Calculated properties

Q: What does r2SCAN meta-GGA give for a Zn atom (bonded to 5 O; 2.66 Å from the defect) at interstitial H (charge -1; as a hydroxyl; nearest metals Ga at 2.3 Å, Ga at 2.4 Å, Zn at 2.4 Å, In at 2.6 Å and Zn at 2.7 Å) in am-InGaZnO4 (remark: such values missed their lab check; a learned potential made the glass; it may ionize in a larger cell; metals trap two of the electrons, and in HSE06 such forms are almost never as stable as charge +1; includes a lasting rearrangement of the glass)?
A: The ⁶⁷Zn C_Q is 22.1 MHz and the asymmetry parameter η of the electric field gradient tensor is 0.82.